DFT results

Task: estimate the GFN1-xTB (tight binding) result for SbB₅N₆ [R32] (on the lattice of AlB5N6).
Answer: electronic density of states near the Fermi level (within about 0.4 eV) 0.425 states/eV per atom

Task: estimate the PBEsol result for hafnium titanate (HfTiO₄) [P4̄m2].
Answer: V/N 10.3 A^3/atom

Task: estimate the LDA result for CdSn₃Mg₂O₆ [P4mm] (remark: doubtful: it includes the strain energy of another functional's geometry).
Answer: formation energy per atom -1.54 eV per atom

Q: What does PBEsol give for yavapaiite-type BaGeP2O8 [C2/m]?
A: The average of the 6 shortest interatomic distances from the Ge site is 1.877 angstrom.

Q: What does PBE give for In₄P₂AsSb [Cm]?
A: The formation energy per atom is -0.18 eV per atom.

Task: estimate the PBEsol result for a 2D slab of In₃GaSe₃S (remark: without LO-TO splitting).
Answer: ω_max(Γ) 298 cm⁻¹

Task: estimate the PW91 result for Ga₃As₂Sb [I4̄m2].
Answer: formation energy per atom -0.27 eV per atom

Task: estimate the r²SCAN+D3(BJ) result for alpha-PbO2-type germania [Pbcn].
Answer: calculated energy band gap 2.91 eV
Experimentally, GeO2 (rutile, P42/mnm) has a band gap of 4.68 eV.

Q: What does PBEsol give for LaTaCoAu [Amm2]?
A: The electronic density of states near the Fermi level (within about 0.2 eV) is 0.868 states/eV per atom and the Fermi-surface average of vF is 2.997 10⁵ m/s.

Q: What does EAM (force field) give for W2CuAl5 [P4/mmm] (+1.6% uniaxial strain along [100])?
A: The V/N is 16.2 A^3/atom.

Task: estimate the PBE result for Pb₃SnS₄ [P4/mmm].
Answer: V/N 26.6 A^3/atom

Task: estimate the WC result for CoCu [P6̄m2] (+1.6% biaxial strain in the (10-10) plane).
Answer: electronic density of states near the Fermi level (within about 0.2 eV) 1.014 states/eV per atom, Fermi-surface average of vF 3.232 10⁵ m/s, near-EF spin polarization -65.65 % and largest on-site spin moment 1.662 μB

Q: What does revTPSS give for WVO₄ [Cmmm] (remark: doubtful: it includes the strain energy of another functional's geometry)?
A: The formation energy per atom is -2.07 eV per atom.

Q: What does r²SCAN+SOC give for Cu3Au-type PaIr₃?
A: The electronic density of states near the Fermi level (within about 0.2 eV) is 0.431 states/eV per atom and the Fermi-surface average of vF is 6.302 10⁵ m/s.

Task: estimate the r2SCAN result for Nb₃Ir [Pm3̄n] (+2.4% biaxial strain in the (001) plane) (remark: doubtful: the k-mesh, or the interpolation on it, may be too coarse).
Answer: electronic density of states near the Fermi level (within about 0.2 eV) 0.583 states/eV per atom

Q: What does vdW-DF give for CaTiB4C4 [P4/m] (-1% biaxial strain in the (001) plane)?
A: The electronic density of states near the Fermi level (within about 0.2 eV) is 0.137 states/eV per atom.